Calculated properties

| crystal | system | theory | remark | result |
|---|---|---|---|---|
| hydroxylated α-Al2O3(1-102) surface with 4.1 terminal and 4.1 bridging OH groups per nm² | C atom (bonded to H and 2 C; 2.4 Å above the adsorbate-free surface's top heavy atom; one of 2 alike) of intact adsorbed pyridine, surface concentration Γ = 0.82 nm⁻² | PBEsol ΔSCF on r2SCAN+rVV10 geometries | - | core-level C 1s binding energy (from the vacuum level of the adsorbate-free surface, calibrated to one measured line) 290.12 eV |
| fluorinated anatase TiO2(101), with 5.2 terminal F and 5.2 bridging F per nm² | C atom (bonded to H and 2 O) of intact adsorbed HCOOH, coverage 0.86 per nm² | HSE06 ΔSCF on r2SCAN+rVV10 geometries | its lab check passed, but had no case like this; less sure, as electrons probably drifted into a level that the hole pulls down | core-level C 1s binding energy (from the vacuum level of the adsorbate-free surface, calibrated to one measured line) 296.45 eV |
| α-cristobalite SiO2(101) slab with a surface Cl density of 4.9 atoms/nm² | C atom (in C2H6Ga; bonded to 3 H and Ga; one of 2 alike) of reacted GaMe3 (split into C2H6ClGa (with Cl from the slab, with no bond to the surface) and CH3 (on Si)), surface concentration Γ = 0.61 nm⁻² | PBEsol ΔSCF on r2SCAN+rVV10 geometries | its lab check passed, but had no case like this; other products may be lower | core-level C 1s binding energy (from the vacuum level of the adsorbate-free surface, calibrated to one measured line) 289.56 eV |
| fluorinated monoclinic HfO2(001), with 7.6 bridging F per nm² | C atom (bonded to 2 H, C and Zn) of intact adsorbed ZnEt2, coverage 0.95 per nm² | PBEsol ΔSCF on r2SCAN+rVV10 geometries | its lab check passed, but had no case like this; one of several forms of this termination; the surface is metastable, as it has a lower form | core-level C 1s binding energy (from the vacuum level of the adsorbate-free surface, calibrated to one measured line) 289.19 eV |
| ZrO2(-111) (monoclinic, hydroxylated, bridging OH at 4.5 nm⁻²) | C atom (in C10H31N5Ta; bonded to 3 H and N; one of 10 alike) of reacted Ta(NMe2)5 (turned into C10H31N5Ta (with H from the slab, on O)), surface concentration Γ = 0.75 nm⁻² | r2SCAN ΔSCF on r2SCAN+rVV10 geometries | its lab check passed, but had no case like this; other products may be lower | core-level C 1s binding energy (from the vacuum level of the adsorbate-free surface, calibrated to one measured line) 290.43 eV |
| bare β-Si3N4(0001) | C atom (bonded to 2 C and F) of intact adsorbed hexafluorobutadiene, coverage 0.67 per nm² | r2SCAN ΔSCF on r2SCAN+rVV10 geometries | its lab check passed, but had no case like this; the surface is metastable, as it has a lower form; at best metastable, as a reacted form is lower; less sure, as electrons probably drifted into a level that the hole pulls down | core-level C 1s binding energy (from the vacuum level of the adsorbate-free surface, calibrated to one measured line) 293.56 eV |
| adsorbate-free W(110) | C atom (in C6H14N; bonded to H, N and 2 C; one of 2 alike) of the adsorbed product of the step SiH3(NiPr2) → SiH3* + NiPr2*, surface concentration Γ = 0.88 nm⁻² | RPBE ΔSCF on r2SCAN+rVV10 geometries | its lab check passed, but had no case like this; the product may have lower forms | core-level C 1s binding energy (from the Fermi level, calibrated to one measured line) 285.51 eV |
| hydroxyl-covered wurtzite-type ZnO(0001) bearing 5.6 bridge-bonded OH groups per square nanometer | C atom (bonded to 3 H and N; C-N 1.45 Å; one of 4 alike) of intact adsorbed HfCp(NMe2)3, surface concentration Γ = 0.92 nm⁻² | r2SCAN ΔSCF on r2SCAN+rVV10 geometries | its lab check passed, but had no case like this; the slab has an unscreened polarization field; partly dissociated, with a bond stretched by over 18%; the slab's own field lowers the top's lines by roughly 0.2 eV against the substrate's; a bond of the surface opens | core-level C 1s binding energy (from the vacuum level of the adsorbate-free surface, calibrated to one measured line) 287.86 eV |
| adsorbate-free Cu(111) | C atom (bonded to H, N and 2 C; one of 2 alike) of intact adsorbed (di-sec-butylamino)silane, surface concentration Γ = 1.14 nm⁻² | RPBE ΔSCF on r2SCAN+rVV10 geometries | its lab check passed, but had no case like this; the hole is probably overscreened in this small cell | core-level C 1s binding energy (from the Fermi level, calibrated to one measured line) 285.67 eV |
| Si(100)-(2×1), with one F on each dimer atom | C atom (in C2H5O; bonded to 2 H, O and C) of reacted Si(OEt)4 (split into C6H15FO3Si (with F from the slab, with no bond to the surface) and C2H5O (on Si)), coverage 0.85 per nm² | r2SCAN ΔSCF on r2SCAN+rVV10 geometries | its lab check passed, but had no case like this; other products may be lower | core-level C 1s binding energy (from the vacuum level of the adsorbate-free surface, calibrated to one measured line) 291.77 eV |